DFT results

| compound | case | functional | remark | result |
|---|---|---|---|---|
| surface dissociation step AlH₂I* + * → AlH₂* + I* on Al/Ir-terminated IrAl(110) | - | harmonic transition-state theory on r²SCAN+rVV10//rev-vdW-DF2 | the same calculation in rev-vdW-DF2 missed its lab check on barriers; a bond is so stretched that an adsorbate may be little more than its pieces; the barrier may be far too high, as the path may not begin at the reactant's lowest pose; the saddle is mainly another motion than the bond's breaking | log10 k_fwd (s⁻¹) at 200 °C 3.2; log10 k_fwd (s⁻¹) at 300 °C 4.8; log10 k_fwd (s⁻¹) at 400 °C 5.9; log10 of the backward rate constant in site⁻¹ s⁻¹ at 300 °C and unit coverages 5.0 |
| CH₂CHCHCH₂O* → CH₂CHCHCH₂* + O* on Rh(211) | - | harmonic transition-state theory on RPBE//rev-vdW-DF2 | - | log10 k_fwd (s⁻¹) at 200 °C 5.7; log10 k_fwd (s⁻¹) at 300 °C 7.1; log10 k_fwd (s⁻¹) at 400 °C 8.1; log10 of the backward rate constant in site⁻¹ s⁻¹ at 300 °C and unit coverages -1.8 |
| HI* dissociation into H* and I* on O-covered Mo(110) (10.7 O atoms nm⁻²) | A = 1.12 nm² | harmonic transition-state theory on optB88-vdW//rev-vdW-DF2 | the same calculation in rev-vdW-DF2 missed its lab check on clean surfaces' barriers; the layer has a lower arrangement that the search missed; the saddle is mainly another motion than the bond's breaking | log10 k_fwd (s⁻¹) at 200 °C 10.0; log10 k_fwd (s⁻¹) at 300 °C 10.5; log10 k_fwd (s⁻¹) at 400 °C 10.9 |
| surface decomposition of SiCl₃F* to SiCl₂F* + Cl* on the Si termination of TiSi₂(111) in the C54 phase | - | harmonic transition-state theory on RPBE//rev-vdW-DF2 | the reactant is unbound in this method, so this means little | log10 k_fwd (s⁻¹) at 200 °C 2.8; log10 k_fwd (s⁻¹) at 300 °C 4.4; log10 k_fwd (s⁻¹) at 400 °C 5.6 |
| cyclo[C(CHCH₃)CHCHCHCH]* → cyclo[C(CHCH₂)CHCHCHCH]* + H* on Ru(10-11) | - | harmonic transition-state theory on RPBE//rev-vdW-DF2 | - | log10 k_fwd (s⁻¹) at 200 °C 9.3; log10 k_fwd (s⁻¹) at 300 °C 9.9; log10 k_fwd (s⁻¹) at 400 °C 10.4; log10 of the backward rate constant in site⁻¹ s⁻¹ at 300 °C and unit coverages 6.9; log₁₀ of the surface reaction probability per collision from the gas phase at 300 °C 0.0 |
| the reaction SiHCl3* → SiCl3* + H* on Ni(111) | - | harmonic transition-state theory on rev-vdW-DF2 | this method missed its lab check on barriers; the path may rise further; it probably has a faster way to split; only an estimate, as no saddle converged; further bonds break past the saddle | log10 k_fwd (s⁻¹) at 200 °C 9.7; log10 k_fwd (s⁻¹) at 300 °C 10.1; log10 k_fwd (s⁻¹) at 400 °C 10.4; log10 of the backward rate constant in site⁻¹ s⁻¹ at 300 °C and unit coverages -3.2; log₁₀ of the surface reaction probability per collision from the gas phase at 300 °C -2.4 |
| CH₂NH₂(ads) → CH₂NH(ads) + H(ads) on Si-terminated tetragonal MoSi₂(112) | - | harmonic transition-state theory on RPBE//rev-vdW-DF2 | the surface itself rearranges | log10 k_fwd (s⁻¹) at 200 °C 0.9; log10 k_fwd (s⁻¹) at 300 °C 3.0; log10 k_fwd (s⁻¹) at 400 °C 4.4; log10 of the backward rate constant in site⁻¹ s⁻¹ at 300 °C and unit coverages 0.4 |
| the reaction cyclo[CCH2CH2CCHCH2CH2CH]* → cyclo[CCCH2CH2CCHCH2CH2]* + H* on Ir(211) | - | harmonic transition-state theory on optB88-vdW//rev-vdW-DF2 | the same calculation in rev-vdW-DF2 missed its lab check on barriers | log10 k_fwd (s⁻¹) at 200 °C 12.6; log10 k_fwd (s⁻¹) at 300 °C 12.7; log10 k_fwd (s⁻¹) at 400 °C 12.7; log10 of the backward rate constant in site⁻¹ s⁻¹ at 300 °C and unit coverages 4.6 |
| Al–I bond cleavage (Al(N(CH₃)₂)2I* → Al(N(CH₃)₂)2* + I*) on the Al termination of γ-TiAl(110) | - | harmonic transition-state theory on RPBE//rev-vdW-DF2 | - | log10 k_fwd (s⁻¹) at 200 °C 10.5; log10 k_fwd (s⁻¹) at 300 °C 10.9; log10 k_fwd (s⁻¹) at 400 °C 11.1; log10 of the backward rate constant in site⁻¹ s⁻¹ at 300 °C and unit coverages 9.5; log₁₀ of the surface reaction probability per collision from the gas phase at 300 °C 0.0 |
| surface reaction Ti(C₆H₆)₂* → Ti(C₆H₆)* + C₆H₆* on the Si termination of TiSi(210) indexed with b < c < a | - | harmonic transition-state theory on optB88-vdW//rev-vdW-DF2 | the same calculation in rev-vdW-DF2 missed its lab check on barriers; DFT didn't follow the whole path | log10 k_fwd (s⁻¹) at 200 °C 6.5; log10 k_fwd (s⁻¹) at 300 °C 7.5; log10 k_fwd (s⁻¹) at 400 °C 8.1; log10 of the backward rate constant in site⁻¹ s⁻¹ at 300 °C and unit coverages 0.6; log₁₀ of the surface reaction probability per collision from the gas phase at 300 °C -0.3 |
| reaction Ru(acac)(CO)2* → Ru(acac)(CO)* + CO* on Ru/Si-terminated CsCl-type RuSi(110) | acac: acetylacetonate | harmonic transition-state theory on optB88-vdW//rev-vdW-DF2 | the same calculation in rev-vdW-DF2 missed its lab check on barriers | log10 k_fwd (s⁻¹) at 200 °C 8.7; log10 k_fwd (s⁻¹) at 300 °C 9.6; log10 k_fwd (s⁻¹) at 400 °C 10.3; log10 of the backward rate constant in site⁻¹ s⁻¹ at 300 °C and unit coverages 8.0 |
| elementary step Al(CH₃CH(CH₂)CH₃)3Cl* → Al(CH₃CH(CH₂)CH₃)3* + Cl* over the Al–Sc-terminated (111) surface of Al₃Sc | - | harmonic transition-state theory on RPBE//rev-vdW-DF2 | only an estimate, as no saddle converged | log10 k_fwd (s⁻¹) at 200 °C 9.8; log10 k_fwd (s⁻¹) at 300 °C 10.3; log10 k_fwd (s⁻¹) at 400 °C 10.7; log10 of the backward rate constant in site⁻¹ s⁻¹ at 300 °C and unit coverages 8.4 |